rSCAN gives B4P3As (P3m1, No. 156) a calculated band gap of 1.15 eV.